Calculated properties

Task: estimate the PBEsol ΔSCF on r2SCAN+rVV10 geometries result for a C atom (in C8H11O2Si; bonded to 3 H and O; one of 2 alike) of reacted SiPh(OMe)3 (split into C8H11O2Si (on O) and CH3O (on Si)) on surface of dried amorphous SiO2, with exposed Si atoms under strain and 1.4 free OH per square nanometre (at a coverage of 0.69/nm²) (remark: its lab check passed, but had no case like this; one small patch, and a learned potential made the glass; the surface is metastable, as it has a lower form; other products may be lower).
Answer: C 1s BE (vs. E_vac of the adsorbate-free surface, one-point calibration to experiment) 291.26 eV